Calculated properties

Q: What does GGA-PBE give for C5 Si3 Ti2 [P3m1] (remark: doubtful)?
A: The hole mass (harmonic mean over directions) is 0.724 m_e.

Q: What does PET-OMat-S (machine-learned potential) give for a two-dimensional structure of Br6 Mg2 Sn1 (in-plane εxx = εyy = -1.6%)?
A: The energy relative to the unstrained cell is 2.640 meV/atom and the mean in-plane stress, positive in tension is -0.574 N/m.